Calculated properties

At the HSE06 level, the (100) surface of LaRhNiAl2 (space group P4/nmm) (6.4 Å film) (remark: doubtful) shows a density of states within about 0.2 eV of the Fermi level of 0.549 states/eV per atom.

At the HSEsol level, the (10-10) surface of AuCuSn2 (space group P-3m1) (11.0 Å film) shows a density of states within about 0.2 eV of the Fermi level of 0.375 states/eV per atom.

At the HSE06 level, Ag4In (space group R-3m) (remark: doubtful) shows a density of states within about 0.2 eV of the Fermi level of 0.233 states/eV per atom.

At the HSE12s level, Nb2CN (space group Cmc2_1) shows a density of states within about 0.2 eV of the Fermi level of 0.431 states/eV per atom.

At the r2SCAN level, the (010) facet of Sr2GdO4 (space group Pbam) (10.0 Å film) shows a density of states within about 0.2 eV of the Fermi level of 0.399 states/eV per atom, a spin polarisation near the Fermi level of 99.97 % and a largest spin moment on one atom of 6.621 μB.

At the r2SCAN+SOC level, the (100) facet of SrSnS2F (space group P4/nmm) (3.9 Å film) shows a density of states within about 0.2 eV of the Fermi level of 0.684 states/eV per atom.

According to HSE06, CePtIn (space group P-62m) has a density of states within about 0.2 eV of the Fermi level of 0.354 states/eV per atom.

At the HSE06 level, the (110) facet of ZrTi4 (space group I4/m) (13.9 Å film) shows a density of states within about 0.2 eV of the Fermi level of 0.859 states/eV per atom.

According to HISS, the (110) facet of FePt4 (space group I4/m) (8.7 Å film) (remark: doubtful: the cells may be in different spin or electronic states, so their differences needn't come from the stated change) has a density of states within about 0.2 eV of the Fermi level of 0.455 states/eV per atom, a spin polarisation near the Fermi level of -40.92 % and a largest spin moment on one atom of 3.619 μB.

According to HSEsol, a (110) film of MgNbCo2 (about 11 Å thick, with In for the outermost Mg) has a density of states within about 0.2 eV of the Fermi level of 0.445 states/eV per atom, a spin polarisation near the Fermi level of 6.49 % and a largest spin moment on one atom of 1.623 μB.

According to HSE06, the (101) facet of Y5PdIn4 (space group P4/mmm) (6.9 Å film) has a density of states within about 0.2 eV of the Fermi level of 0.556 states/eV per atom.

According to r2SCAN-L, the (100) facet of Pd8AgTe2 (space group C2/m) (13.8 Å film) has a density of states within about 0.2 eV of the Fermi level of 0.542 states/eV per atom.

According to BLYP, the (010) facet of ZrTaC2 (space group C2/m) (4.8 Å film) has a density of states within about 0.2 eV of the Fermi level of 0.457 states/eV per atom.

At the GAM level, BaRu2Ge2 (space group Fddd) shows a density of states within about 0.2 eV of the Fermi level of 0.293 states/eV per atom.

According to SOGGA, a freestanding sheet of TaSn2PtSe8 (space group Pm) (1 layer) has a density of states within about 0.2 eV of the Fermi level of 0.253 states/eV per atom.

According to r2SCAN, the (100) facet of CoAgAl2 (space group I-4m2) (7.3 Å film) has a density of states within about 0.2 eV of the Fermi level of 0.581 states/eV per atom.

At the HSE06 level, the (110) facet of MnPd8 (space group I4/mmm) (11.6 Å film) shows a density of states within about 0.2 eV of the Fermi level of 0.449 states/eV per atom, a spin polarisation near the Fermi level of -42.65 % and a largest spin moment on one atom of 4.382 μB.

According to BEEF-vdW, the (110) facet of AuSb (space group Fm-3m) (10.0 Å film) has a density of states within about 0.2 eV of the Fermi level of 0.716 states/eV per atom.

At the WC level, the (110) facet of MoNi2Al (space group P4/mmm) (5.7 Å film) shows a density of states within about 0.2 eV of the Fermi level of 0.814 states/eV per atom.

At the PBEsol level, a (100)-oriented film of SrMnSi (about 10 Å thick (on the ordered crystal's own axes), with La for the outermost Sr) (remark: doubtful) shows a density of states within about 0.2 eV of the Fermi level of 0.784 states/eV per atom, a spin polarisation near the Fermi level of -14.03 % and a largest spin moment on one atom of 1.960 μB.

At the SCAN+rVV10 level, the (100) surface of Rh2InSn (space group I4/mmm) (8.7 Å film) shows a density of states within about 0.2 eV of the Fermi level of 0.546 states/eV per atom.

According to PBEsol, a (001)-oriented film of HfTi2VO8 (about 10 Å thick (on the ordered crystal's own axes), with S for the outermost O) has a density of states within about 0.2 eV of the Fermi level of 0.404 states/eV per atom, a spin polarisation near the Fermi level of 87.86 % and a largest spin moment on one atom of 1.194 μB.

At the OFR2 level, the (110) facet of Ir2InGa (space group P4/mmm) (12.6 Å film) shows a density of states within about 0.2 eV of the Fermi level of 0.535 states/eV per atom.

At the r2SCAN+SOC level, the (10-10) facet of Mg3Y3IrZn2 (space group P-62m) (6.2 Å film) shows a density of states within about 0.2 eV of the Fermi level of 0.929 states/eV per atom.